orthorhombic strontium bismuth arsenide (Sr₅BiAs₂) [Fmmm], substitutional silicon impurity at the arsenic site (Si_As), 1 out of 8 / DFT-r2SCAN / substitution energy E_sub: 2.4 eV
monoclinic Sn₃SiGe₄ [Cm], neutral tin vacancy (V_Sn) (site 1 of 6), 48-atom supercell / HISS (remark: doubtful: a label or description may not fit the structure that was computed) / DOS within ~0.4 eV of E_F: 0.099 states/eV per atom
orthorhombic Al₃Cu₂CoZrLi₂ [Amm2] / DFT-r2SCAN / DOS within ~0.4 eV of E_F: 0.514 states/eV per atom
tetragonal Al₂TeSe₄ [I4/m], neutral aluminum vacancy (V_Al), 28-atom host supercell, chemical potentials taken from the elemental phases / MACE-MPA-0+D3(BJ) (machine-learned potential) / formation energy E_f: 3.0 eV